DFT results

Formula & Space group & Case & Functional & Remark & Result \\
\hline
tetragonal AlYO$_2$S & P4mm, No. 99 & -3.6% biaxial strain parallel to (001), zero out-of-plane strain & SevenNet-l3i5 (machine-learned potential) & - & strain energy per atom 42.64 meV atom⁻¹; mean in-plane stress σ$_∥$ (positive = tensile) -13.78 GPa \\
triclinic Sn$_4$K$_2$SeS$_7$ & P1, No. 1 & +2% equibiaxial strain in (010) & PET-OMAD-S (machine-learned potential) & - & strain energy per atom 2.897 meV atom⁻¹; mean in-plane stress σ$_∥$ (positive = tensile) 0.723 GPa \\
W3Pd2 & I4/mmm & +3% biaxial strain in the (110) plane & DFT-PBEsol & doubtful & strain energy per atom 9.885 meV atom⁻¹ \\
SiSn & P63mc & +3% biaxial strain in the (0001) plane, other dimensions held & WC & - & strain energy per atom 21.63 meV atom⁻¹; mean in-plane stress σ$_∥$ (positive = tensile) 3.898 GPa \\
cubic tungstia & - & [110]–[001] shear strain: +1.5% & DFT-PBEsol & - & strain energy per atom 0.542 meV atom⁻¹; shear stress τ 1.050 GPa \\
V2CrFe & Fm-3m & +3% shear strain between [110] and [001] & PET-OMAD-S (machine-learned potential) & - & strain energy per atom 2.458 meV atom⁻¹; shear stress τ 2.274 GPa \\
rhombohedral BiScS$_3$ & R3c, No. 161 & +2% biaxial strain parallel to (0001), zero out-of-plane strain & DFT-PBEsol & - & strain energy per atom 8.582 meV atom⁻¹; mean in-plane stress σ$_∥$ (positive = tensile) 2.889 GPa \\
cubic Mg$_2$GeSe$_4$ & Fd-3m, No. 227 & +1.5% biaxial strain parallel to (001), zero out-of-plane strain & DFT-HSE06 & - & strain energy per atom 4.313 meV atom⁻¹; mean in-plane stress σ$_∥$ (positive = tensile) 1.969 GPa \\
orthorhombic AuBa$_2$N & Cmcm, No. 63 & +2% equibiaxial strain in (001) & MACE-MPA-0 (machine-learned potential) & - & strain energy per atom 4.580 meV atom⁻¹; mean in-plane stress σ$_∥$ (positive = tensile) 1.238 GPa \\
ZrTe5 & Cmcm & -2% biaxial strain in the (001) plane & SCAN+rVV10 & - & strain energy per atom 4.820 meV atom⁻¹; mean in-plane stress σ$_∥$ (positive = tensile) -1.220 GPa \\
tetragonal caesium lead bromide (CsPbBr$_3$) & P4/mbm, No. 127 & +1.2% equibiaxial strain in (001) & PET-MAD-S 1.6 (machine-learned potential) & - & strain energy per atom 1.383 meV atom⁻¹; mean in-plane stress σ$_∥$ (positive = tensile) 0.452 GPa \\
monoclinic Sn$_2$TiWSe$_8$ & C2/m, No. 12 & +0.5% equibiaxial strain in (001) & DFT-PBEsol & - & strain energy per atom 0.198 meV atom⁻¹; mean in-plane stress σ$_∥$ (positive = tensile) 0.296 GPa \\
orthorhombic barium cuprate (BaCuO$_2$) & Cmmm, No. 65 & +1.6% axial strain along [010] at fixed cross-section & DFT-r2SCAN & - & strain energy per atom 3.033 meV atom⁻¹; stress along the uniaxial loading direction (positive for tension) 3.905 GPa \\
rhombohedral Ag$_3$NO$_3$Se & R3c, No. 161 & +0.5% uniaxial strain parallel to [1-100] & PET-MAD-S 1.6 (machine-learned potential) & - & strain energy per atom 0.007 meV atom⁻¹; stress along the uniaxial loading direction (positive for tension) 0.075 GPa \\
trigonal Hg$_5$MgSeTe$_5$ & P3m1, No. 156 & -0.75% uniaxial strain parallel to [1-100] & DFT-PBEsol & - & strain energy per atom 0.166 meV atom⁻¹; stress along the uniaxial loading direction (positive for tension) -0.245 GPa \\
monoclinic Mg$_2$Sr$_3$P$_4$ & C2/m, No. 12 & +2% equibiaxial strain in (100) & DFT-PBEsol & - & strain energy per atom 6.382 meV atom⁻¹; mean in-plane stress σ$_∥$ (positive = tensile) 2.147 GPa \\
tetragonal Cd$_3$SnSe$_4$ & I4/mmm, No. 139 & -2% equibiaxial strain in (001) & PET-MAD-S 1.6 (machine-learned potential) & - & strain energy per atom 7.433 meV atom⁻¹; mean in-plane stress σ$_∥$ (positive = tensile) -2.611 GPa \\
trigonal Ga$_6$TeSe$_2$S$_3$ & P3m1, No. 156 & +0.5% uniaxial strain parallel to [1-100] & PET-OMat-S+D3(BJ) (machine-learned potential) & - & strain energy per atom 0.157 meV atom⁻¹; stress along the uniaxial loading direction (positive for tension) 0.419 GPa \\
orthorhombic Hg$_2$Zn$_3$S$_4$Te & Imm2, No. 44 & -0.8% equibiaxial strain in (001) & DFT-r2SCAN & - & strain energy per atom 0.669 meV atom⁻¹; mean in-plane stress σ$_∥$ (positive = tensile) -0.528 GPa \\
orthorhombic SnIrMn$_2$Sc$_3$Ge$_2$ & Amm2, No. 38 & +4.5% axial strain along [010] at fixed cross-section & MACE-MPA-0 (machine-learned potential) & - & strain energy per atom 10.89 meV atom⁻¹; stress along the uniaxial loading direction (positive for tension) 4.321 GPa \\
chalcopyrite cadmium tin diarsenide & - & +1.5% equibiaxial strain in (001) & sX-LDA & - & strain energy per atom 3.061 meV atom⁻¹; mean in-plane stress σ$_∥$ (positive = tensile) 1.208 GPa \\
stannite copper cadmium tin sulphide & - & +0.5% uniaxial strain parallel to [110] & AM05 & - & strain energy per atom 0.128 meV atom⁻¹; stress along the uniaxial loading direction (positive for tension) 0.392 GPa \\
tetragonal Al$_2$Fe$_5$Cr & I4/mmm, No. 139 & +2.4% uniaxial strain parallel to [001] & DFT (LDA) & - & strain energy per atom 2.719 meV atom⁻¹; stress along the uniaxial loading direction (positive for tension) 2.938 GPa \\
γ-trititanium pentaoxide & C2/c, No. 15 & [010]–[100] shear strain: +4.5% & MACE-MPA-0 (machine-learned potential) & - & strain energy per atom 3.765 meV atom⁻¹; shear stress τ 2.496 GPa \\